Simulation summary

Mn2PI (space group R-3m) by SevenNet-0 (machine-learned potential) (remark: not the ground state; doubtful: it relaxed to a cell whose proportions differ from the given one's by over 8%) => formation energy -0.1 eV/atom
trigonal ordered NbS1.25Se0.75 (space group P3m1) by rev-vdW-DF2 (remark: doubtful) => density of states within about 0.4 eV of the Fermi level 0.700 states/eV per atom